Within PET-OMat-S (machine-learned potential), the (110) surface plane of tetragonal HfCu₂ (I4/mmm, tetragonal) (11.5 Å film) is found to have an E_surf of 1.50 J m⁻².